{"compound": "ordered Cs0.5Rb0.5BrF", "space_group": "I4mm", "method": "MS1", "remark": "doubtful: it includes the strain energy of another functional's geometry", "formation enthalpy [eV per atom]": -1.87}